Computed values

When Gd2W4O15 [P21/c] is calculated with r2SCAN shifted to the HSE06 gap, the n(0) is 1.90, the electronic part of the relative permittivity (εel) is 3.61, the optical constant n at 589 nm is 1.94, the long-wavelength birefringence is 0.061, the optical anisotropy Δn (589 nm) is 0.065 and the νd is 34. We ran r2SCAN+U shifted to the HSE06 gap on Li2MnV(P2O7)2 [P1] and found that its n(0) is 1.73, its electronic part of the relative permittivity (εel) is 2.99, its optical constant n at 589 nm is 2.09, its long-wavelength birefringence is 0.187, its optical anisotropy Δn (589 nm) is 0.982 and its photon energy hν at the 1 per micron onset of direct absorption is 2.18 eV. We ran r2SCAN+rVV10 shifted to the HSE06 gap on Li3YBr4Cl2 [C2, #5] and found that its n(0) is 1.81, its electronic part of the relative permittivity (εel) is 3.28, its optical constant n at 589 nm is 1.84, its long-wavelength birefringence is 0.028, its optical anisotropy Δn (589 nm) is 0.031 and its νd is 35. We ran r2SCAN+U shifted to the HSE06 gap on Mn2CrNpO8 [Cmm2, #35] and found that its n(0) is 2.64, its electronic part of the relative permittivity (εel) is 6.97, its optical constant n at 589 nm is 2.69, its long-wavelength birefringence is 0.261, its optical anisotropy Δn (589 nm) is 0.437 and its photon energy hν at the 1 per micron onset of direct absorption is 2.00 eV. When Rb2CoRh2S4 [Fmmm, #69] is calculated with r2SCAN shifted to the HSE06 gap, the n(0) is 2.79, the electronic part of the relative permittivity (εel) is 7.80, the optical constant n at 589 nm is 2.53, the long-wavelength birefringence is 0.533, the optical anisotropy Δn (589 nm) is 0.559 and the photon energy hν at the 1 per micron onset of direct absorption is 1.46 eV. We ran r2SCAN shifted to the HSE06 gap on AgMgGaF6 [P-31c, #163] and found that its n(0) is 1.46, its electronic part of the relative permittivity (εel) is 2.13, its optical constant n at 589 nm is 1.47, its long-wavelength birefringence is 0.006, its optical anisotropy Δn (589 nm) is 0.006 and its νd is 78. We ran r2SCAN shifted to the HSE06 gap on RbNaAgH3 [P21/m, #11] and found that its n(0) is 1.83, its electronic part of the relative permittivity (εel) is 3.35, its optical constant n at 589 nm is 1.92, its long-wavelength birefringence is 0.161, its optical anisotropy Δn (589 nm) is 0.226 and its νd is 12. We ran r2SCAN+rVV10 shifted to the HSE06 gap on K3Sm2ErTe6 [C2/m, #12] and found that its n(0) is 2.50, its electronic part of the relative permittivity (εel) is 6.26, its optical constant n at 589 nm is 2.81, its long-wavelength birefringence is 0.180, its optical anisotropy Δn (589 nm) is 0.330 and its photon energy hν at the 1 per micron onset of direct absorption is 2.79 eV. When Sr3N2 [R-3c] is calculated with r2SCAN shifted to the HSE06 gap, the n(0) is 2.52, the electronic part of the relative permittivity (εel) is 6.33, the optical constant n at 589 nm is 2.84, the long-wavelength birefringence is 0.283, the optical anisotropy Δn (589 nm) is 0.307 and the photon energy hν at the 1 per micron onset of direct absorption is 1.22 eV. We ran r2SCAN+rVV10 shifted to the HSE06 gap on Sr3In2Cl8 [C2/m, #12] and found that its n(0) is 1.73, its electronic part of the relative permittivity (εel) is 3.00, its optical constant n at 589 nm is 1.78, its long-wavelength birefringence is 0.008, its optical anisotropy Δn (589 nm) is 0.008 and its νd is 23. When K3Cu3Nb2Se8 [C2/c, #15] is calculated with r2SCAN+rVV10 shifted to the HSE06 gap, the n(0) is 2.45, the electronic part of the relative permittivity (εel) is 6.02, the optical constant n at 589 nm is 2.73, the long-wavelength birefringence is 0.197, the optical anisotropy Δn (589 nm) is 0.261 and the photon energy hν at the 1 per micron onset of direct absorption is 2.61 eV. We ran r2SCAN+rVV10 shifted to the HSE06 gap on KRuH2Cl8 [P-1, #2] and found that its n(0) is 2.18, its electronic part of the relative permittivity (εel) is 4.77, its optical constant n at 589 nm is 3.02, its long-wavelength birefringence is 0.155, its optical anisotropy Δn (589 nm) is 0.746 and its photon energy hν at the 1 per micron onset of direct absorption is 1.95 eV.